Simulation summary

1. one adsorbed Mg atom on an Rh(111) substrate: transition-state theory on RPBE with PBEsol's prefactor (remark: the same calculation in r2SCAN+rVV10 missed its lab check on barriers; only a scale, as the barrier is under 3 kT) adatom hop rate per path along the easy diffusion direction at 25 °C 1.3e+11 s⁻¹, adatom hop rate per path along the easy diffusion direction at 100 °C 2.4e+11 s⁻¹, adatom hop rate per path along the easy diffusion direction at 250 °C 4.8e+11 s⁻¹, adatom hop rate per path along the easy diffusion direction at 400 °C 7e+11 s⁻¹